Computed values

- FeBi2(101) (I4/mcm), d_slab = 4.4 Å: HSE06 hybrid DFT theoretical band gap 0.00 eV
- NaCuC2 (P4/mmm), (110) surface, 10.5 Å film: HSE06 hybrid DFT theoretical band gap 2.57 eV
- Ti6RuFe(100) (I4/mmm), d_slab = 6.3 Å: GGA-PBEsol theoretical band gap 0.00 eV
- SnSiO4 (Cmmm), (010) surface, 12.9 Å film: HSE06@PBE theoretical band gap 3.41 eV